Calculated properties

chalcopyrite AlAs2In, As antisite on the Al site; HSE06 hybrid DFT; (2+/+) defect level above the top of the valence band: 0.67 eV; (2+/+) defect level below the bottom of the conduction band: 0.97 eV; (+/0) defect level above the top of the valence band: 1.06 eV; (+/0) defect level below the bottom of the conduction band: 0.58 eV
CuSi2P3 (Cc), Tb on Cu's site; r2SCAN with HSE06 band edges (remark: further charges may be stable; 4f levels left out); (2+/+) defect level above the top of the valence band: 0.69 eV; (2+/+) defect level below the bottom of the conduction band: 0.29 eV; (+/0) defect level above the top of the valence band: 0.94 eV; (+/0) defect level below the bottom of the conduction band: 0.04 eV
Cd7Te8Zn (F-43m), N substitutional on Te, site 16e at 0.87 0.87 0.87; HSE06 hybrid DFT; (0/−) defect level above the top of the valence band: 0.08 eV; (0/−) defect level below the bottom of the conduction band: 1.53 eV
GaLa2N3 (C2/c), Ga antisite on the N site, site 4e at 0 0.99 0.25; HSE06 hybrid DFT (remark: further charges may be stable); (4+/0) defect level above the top of the valence band: 1.48 eV; (4+/0) defect level below the bottom of the conduction band: 1.15 eV; (0/−) defect level above the top of the valence band: 1.81 eV; (0/−) defect level below the bottom of the conduction band: 0.82 eV; (−/2−) defect level above the top of the valence band: 2.32 eV; (−/2−) defect level below the bottom of the conduction band: 0.31 eV
3R-silver indium oxide, Ag antisite on the In site; HSE06 hybrid DFT; (0/−) defect level above the top of the valence band: 1.04 eV; (0/−) defect level below the bottom of the conduction band: 0.58 eV
AsCuGeS (R3m), Ge antisite on the Cu site; HSE06 hybrid DFT (remark: further charges may be stable); (+/0) defect level above the top of the valence band: 0.37 eV; (+/0) defect level below the bottom of the conduction band: 0.02 eV
polar orthorhombic hafnium(IV) oxide (Pca21), complex of a Ta substitutional on Hf and a Sc substitutional on Hf; PBE0 (remark: some electrons of Sc_Hf–Ta_Hf(-5) may be the host's own; Sc_Hf–Ta_Hf(-5) may not be converged; some electrons of Sc_Hf–Ta_Hf(-6) may be the host's own; Sc_Hf–Ta_Hf(-6) may not be converged); (5−/6−) defect level above the top of the valence band: 6.28 eV
half-Heusler hafnium nickel stannide (F-43m), H at an interstitial site; HSE06 hybrid DFT; (+/0) defect level above the top of the valence band: 0.45 eV; (+/0) defect level below the bottom of the conduction band: 0.01 eV
BS3Tl3 (P21/m), S interstitial; HSE06 hybrid DFT; (0/2−) defect level above the top of the valence band: 1.19 eV; (0/2−) defect level below the bottom of the conduction band: 0.57 eV
MgO2 (Pa-3), interstitial H; r2SCAN with HSE06 band edges (remark: further charges may be stable); (0/−) defect level above the top of the valence band: 2.43 eV; (0/−) defect level below the bottom of the conduction band: 3.93 eV
BrMoNdO4 (P-1), H at an interstitial site; r2SCAN with HSE06 band edges (remark: 4f levels left out); (+/0) defect level above the top of the valence band: 2.02 eV; (+/0) defect level below the bottom of the conduction band: 1.04 eV; (0/−) defect level above the top of the valence band: 2.84 eV; (0/−) defect level below the bottom of the conduction band: 0.23 eV
lithium hexahydridoplatinate(IV) (Fm-3m), H interstitial; r2SCAN with HSE06 band edges; (+/0) defect level above the top of the valence band: 2.58 eV; (+/0) defect level below the bottom of the conduction band: 1.32 eV
As3Ga2In (Cc), Ga interstitial; HSE06 hybrid DFT (remark: further charges may be stable); (3+/+) defect level above the top of the valence band: 0.15 eV; (3+/+) defect level below the bottom of the conduction band: 0.86 eV; (+/0) defect level above the top of the valence band: 1.01 eV; (+/0) defect level below the bottom of the conduction band: 0.00 eV
calcium pyrotantalate (C2/m), Ni substitutional on Ta; r2SCAN with HSE06 band edges (remark: further charges may be stable); (−/2−) defect level above the top of the valence band: 2.91 eV; (−/2−) defect level below the bottom of the conduction band: 3.33 eV; (2−/3−) defect level above the top of the valence band: 5.08 eV; (2−/3−) defect level below the bottom of the conduction band: 1.17 eV
lithium triniobate (Cmcm), W substitutional on Nb, site 8f at 0 0.13 0.56; HSE06 hybrid DFT (remark: further charges may be stable); (+/0) defect level above the top of the valence band: 3.60 eV; (+/0) defect level below the bottom of the conduction band: 0.55 eV
BiO11Sr2V3 (P-1), Mn substitutional on vanadium, site 2i at 0.14 0.11 0.84; HSE06 hybrid DFT; (−/2−) defect level above the top of the valence band: 2.72 eV; (−/2−) defect level below the bottom of the conduction band: 1.33 eV
Ge4Se9 (Pca21), H at an interstitial site; HSE06 hybrid DFT; (+/−) defect level above the top of the valence band: 1.52 eV; (+/−) defect level below the bottom of the conduction band: 0.83 eV
MgN5O2P3Sr (P21/c), N vacancy, site 4e at 0.32 0.02 0.7; HSE06 hybrid DFT (remark: further charges may be stable); (+/−) defect level above the top of the valence band: 3.01 eV; (+/−) defect level below the bottom of the conduction band: 2.60 eV
CdMg2S4Zn (I-42m), Li substitutional on Cd; r2SCAN with HSE06 band edges (remark: further charges may be stable); (0/−) defect level above the top of the valence band: 0.87 eV; (0/−) defect level below the bottom of the conduction band: 2.59 eV
S5SeSr6 (C2/m), Li substitutional on Sr, site 8j at 0.25 0.33 0.75; DD-RSH-CAM (remark: further charges may be stable); (3+/−) defect level above the top of the valence band: 0.92 eV; (3+/−) defect level below the bottom of the conduction band: 3.23 eV
B2MgO6Sn (R-3), Mg antisite on the Sn site; r2SCAN with HSE06 band edges (remark: further charges may be stable); (−/2−) defect level above the top of the valence band: 2.53 eV; (−/2−) defect level below the bottom of the conduction band: 3.31 eV
Al2SiTe (I-42d), Al vacancy; HSE06 hybrid DFT; (+/−) defect level above the top of the valence band: 0.54 eV; (+/−) defect level below the bottom of the conduction band: 1.04 eV; (−/2−) defect level above the top of the valence band: 1.32 eV; (−/2−) defect level below the bottom of the conduction band: 0.27 eV
CuLaSTe (P21/c), Zr substitutional on La; DD-RSH-CAM (remark: further charges may be stable); (+/0) defect level above the top of the valence band: 0.87 eV; (+/0) defect level below the bottom of the conduction band: 0.23 eV
beta-NaFeO2-type magnesium tin nitride, H at an interstitial site; HSE06 hybrid DFT; (+/0) defect level above the top of the valence band: 2.24 eV; (+/0) defect level below the bottom of the conduction band: 0.03 eV